Computed values

With r2SCAN+rVV10, we obtain for Na3Sn4Cl12 (Im-3) an energy of formation of -1.42 eV/atom.
With DFT-r2SCAN, we obtain for YScNi2 (Fm-3m, No. 225) an energy of formation of -0.35 eV/atom.
With r2SCAN+rVV10, we obtain for AuBi2 (P-3m1) an energy of formation of 0.01 eV/atom.
Calculations on LaRuGa6 (P4/mmm, No. 123) with DFT-r2SCAN yield an energy of formation of -0.46 eV/atom.
With DFT-r2SCAN, we obtain for K3RhV2O8 (P-3m1) an energy of formation of -2.21 eV/atom.
With DFT-r2SCAN, we obtain for MoRhPt2 (I-4m2, No. 119) an energy of formation of -0.28 eV/atom.
With r2SCAN+rVV10, we obtain for KTl2VSe4 (I-42m) an energy of formation of -0.83 eV/atom.
With DFT-r2SCAN, we obtain for Y2NiAs (Amm2, No. 38) an energy of formation of -1.00 eV/atom.